* scandium gallium oxide Sc3GaO (space group Pm-3m): DFT-PBEsol lowest optical phonon at the zone centre (negative if imaginary) 148.5 cm⁻¹, electron-phonon coupling constant λ 0.312, electrons' mean free path at 300 K 5.582 nm
* strontium hafnium platinum arsenide SrHfPtAs2 (space group I-4m2): DFT-PBEsol lowest optical phonon at the zone centre (negative if imaginary) 44.00 cm⁻¹
* ordered In1.5Al0.5Se3 (space group R3): MACE-MPA-0 (machine-learned potential) lowest optical phonon at the zone centre (negative if imaginary) 35.95 cm⁻¹
* ordered HgSe0.75S0.25 (space group Amm2), under uniaxial strain of -3% in the [010] direction: Stillinger-Weber (force field) lowest optical phonon at the zone centre (negative if imaginary) 16.07 cm⁻¹
* CsK3Te2 (space group P-4m2): DFT-PBEsol lowest optical phonon at the zone centre (negative if imaginary) 44.90 cm⁻¹, mean electronic relative permittivity 3.596, long-wavelength refractive index (mean over directions) 1.896, birefringence (extraordinary less ordinary index) 0.005
* titanium vanadium carbide TiV2C (space group Cmcm): DFT-PBEsol lowest optical phonon at the zone centre (negative if imaginary) 186.3 cm⁻¹
* YCu3Al2 (space group Cmmm): DFT-PBEsol lowest optical phonon at the zone centre (negative if imaginary) 97.95 cm⁻¹, electron-phonon coupling constant λ 0.298, electrons' mean free path at 300 K 10.62 nm
* TlTeH (space group P-1): DFT (LDA) lowest optical phonon at the zone centre (negative if imaginary) 25.36 cm⁻¹
* NbPd2 (space group Immm), at 6 GPa: hybrid DFT (HSE06) lowest optical phonon at the zone centre (negative if imaginary) 141.9 cm⁻¹
* cesium rubidium cerium chloride CsRb2CeCl6 (space group R3): DFT-PBEsol lowest optical phonon at the zone centre (negative if imaginary) 42.44 cm⁻¹
* zinc-blende mercury selenide, under uniaxial strain of -1% in the [111] direction: MACE-MPA-0 (machine-learned potential) lowest optical phonon at the zone centre (negative if imaginary) 104.7 cm⁻¹
* calcium fluoride (CaF2) (space group Fm-3m), [110], [001] shear strain component = +2.25%: hybrid DFT (HSE06) lowest optical phonon at the zone centre (negative if imaginary) 238.8 cm⁻¹